| Compound | Space group | Case | Method | Remark | Result |
|---|---|---|---|---|---|
| TiGaAl | I41/amd | neutral Ti-on-Ga antisite, 24-atom cell, from the pure elements | PBEsol | - | E$_{form}$ 0.5 eV |
| Ba$_{2}$PtAuAl$_{4}$ intermetallic | - | (010)-oriented slab, about 8 Å thick (on the ordered crystal's own axes), with Ga for the outermost Al | PBEsol | - | E$_{vac}$ − E$_{F}$ 3.6 eV |
| barium magnesium bismuth hydride (BaMgBiH) | #129 | - | r2SCAN | - | electron band mass 0.34 m_e |
| Sn$_{4}$PtS$_{8}$Se$_{2}$ | #8 | - | r²SCAN+D3(BJ) | - | lattice constant a 22.21 Å; lattice constant b 3.673 Å; c lattice constant 8.768 Å |
| alpha-PbO$_{2}$ | #60 | (010) face, 11.9 Å film | r2SCAN | - | electron affinity χ 7.1 eV |
| lutetium telluride (Lu$_{2}$Te$_{3}$) | #148 | - | r2SCAN | - | calculated widest gap in the density of states around E$_{F}$ 1.268 eV; calculated energy separation between the highest filled and lowest empty states 1.268 eV |
| Co$_{3}$Ga$_{4}$ intermetallic | #166 | (0001) face, 12.8 Å film | HSE06 | - | calculated energy band gap 0.0 eV |
| Au$_{13}$Ag$_{3}$ intermetallic | #38 | - | r2SCAN | - | lattice constant a 8.144 Å; lattice constant b 8.303 Å; c lattice constant 8.277 Å |
| yttrium rhodium silicide (Y$_{2}$Rh$_{3}$Si) | #194 | (10-10) face, 14.2 Å film | HSE06 | - | average DOS within approximately ±0.2 eV of the Fermi level 0.421 states/eV per atom |
| NiCu7 | P2/m | neutral Ni vacancy, 32-atom cell, Ni-rich | vdW-DF-C09 | doubtful: it includes the strain energy of another functional's geometry | E$_{form}$ 1.7 eV |
| NiAuIn$_{4}$ intermetallic | #123 | (101) face, 3.7 Å film | r2SCAN | - | specific surface energy 0.7 J m-2 |
| Ag$_{2}$CdGeS$_{4}$ | #121 | - | r²SCAN+rVV10 | - | volume per atom 23 A^3/atom |